DFT results

formula; space group; case; theory; remark; result; measured
zirconium(IV) carbide (ZrC); -; (110) thin film, roughly 8 Å in thickness, outermost Zr sites occupied by Hf; DFT (PBE); -; N(E) within ~0.2 eV of EF 0.477 states/eV per atom; -
tetragonal CuLaOSb(101) slab; P4/nmm; 7.6 Å thick film; PBE+D3(BJ); -; N(E) within ~0.2 eV of EF 0.354 states/eV per atom; -
monoclinic ZrSnS4 (zirconium tin sulfide); P2/m; two-dimensional crystal, number of layers: 2; PBE+D3(BJ); -; energy of cleavage 0.37 J/m²; -
cubic perovskite barium zirconium oxide; -; N_O, 4.76% N-doped; DFT (PBEsol); doubtful; highest spin magnetic moment among all atomic sites 0.584 μ_B; -
rhombohedral AlInO3 (aluminum indium oxide); R3c; (11-20) facet, 7.8 Å thick film; DFT-LDA; doubtful: it includes the strain energy of another functional's geometry; surface formation energy 1.67 J/m²; -
Al4P3As; R3m; S substituting for P (site 2 of 3), 1 in 12; DFT-LDA; doubtful; calculated largest spacing between adjacent energy levels near the Fermi level 0.886 eV; -
tetragonal nickel disilicide (NiSi2); I4/mcm; C_i^×, biaxially strained by +0.8% in the (001) plane, cell of 24 atoms; DFT (PBEsol); -; N(E) within ~0.4 eV of EF 0.312 states/eV per atom; -
tetragonal intermetallic MnCo2Pd; P4mm; -; DFT (PBE); -; atomic volume 12.9 Å^3/atom; -
CoFe; R-3m; -; DFT (PBE); -; "N(E) within ~0.2 eV of EF 1.179 states/eV per atom; mean Fermi velocity ⟨vF⟩ 2.780 10⁵ m/s; spin polarization near EF -38.95 %; highest spin magnetic moment among all atomic sites 2.356 μ_B"; CoFe (Pm-3m): ordered moment 2.9 μB (for Fe)
tetragonal Ba2HfTaO6 (barium hafnium tantalum oxide); P4/mmm; Cl_O (next to 1 Hf and 1 Ta), on 1 of 18 sublattice sites; DFT (PBE); -; "cell length a 4.160 Å; c-axis lattice parameter 8.653 Å; doped-site bond distance d_avg, averaged over the 2 nearest neighbours 2.372 Å; relative change in volume per atom 3.765 %"; -
monoclinic Ge4SnTe5; Cm; -; SevenNet-l3i5 (machine-learned potential); -; atomic volume 29.4 Å^3/atom; -
cubic Li2Pt3B (lithium platinum boride); P4332; (001) facet, 10.1 Å thick film; DFT (PBEsol); -; surface formation energy 1.65 J/m²; -